Ba2LuScH2O4 in P3121, #152 was studied in PBEsol, at the ground state's structure, where its estimated depth of the Ce³⁺ 5d level below the conduction band edge equals 0.67 eV.
AlHfTe3 in P-3m1, #164 (no spin) was studied in r²SCAN+rVV10, where its ρ_calc equals 6.46 g/cc, its energy of cohesion equals 4.24 eV per atom and its density of states at the Fermi level equals 0.519 per eV per atom.
WFeSi in Ama2, #40 was studied in r2SCAN, where its average volume per atom equals 12.2 Å³/atom.
The (110) surface of Ag2ZnSiSe4 in I-4 was studied in r2SCAN, where its surface energy γ equals 0.46 J/m^2.
Within the RPA on the rivals' mixture (on r²SCAN's orbitals), Be2GaSi2N5 in Cc, #9 is found to have a RPA energy with respect to decomposition products of 35 meV atom⁻¹.
GdBi8Ge7SbTe19 in Cm, #8 was studied in r²SCAN+rVV10 (remark: the magnetic order is undecided), where its largest atom-resolved magnetic moment equals 7.05 μ_B, its saturation magnetization equals 0.07 T and its energy advantage of parallel spin alignment over the best alternative arrangement equals 0.0 meV per magnetic atom.
Within a search for hops corrected in HSE06 (with a learned potential, which alone relaxed some or all structures), Rh2Th2O7 in Fd-3m, #227 (ion: Cu, by: interstitial, directions: 1) is found to have a lowest barrier to long-range interstitial Cu migration with the HSE06 hybrid functional of 1.35 eV.
Within r2SCAN, Ag2CuTaTe4 in P-42m, #111 is found to have a ρ_calc of 6.51 g/cc, an energy relative to competing phases of -6 meV atom⁻¹ and an energy of cohesion of 3.62 eV per atom.
Within r2SCAN, a Sr4Zn2TaSbO10F2(010) slab in Cm, #8 is found to have a surface energy γ of 1.21 J/m^2.
The (100) surface of Hf5Ta2N10 in C2/m was studied in r2SCAN (remark: may be polar), where its surface energy γ equals 2.19 J/m^2.
Within r2SCAN, CoIr2 in R-3m, #166 (remark: the magnetic order is undecided) is found to have a largest atom-resolved magnetic moment of 2.07 μ_B, a saturation magnetization of 0.63 T, a magnitude of the spin polarization at the Fermi level of 8 % and an energy advantage of parallel spin alignment over the best alternative arrangement of 1 meV per magnetic atom.
Mo5N8 in P2/m, #10 was studied in r2SCAN, where its average volume per atom equals 10.2 Å³/atom.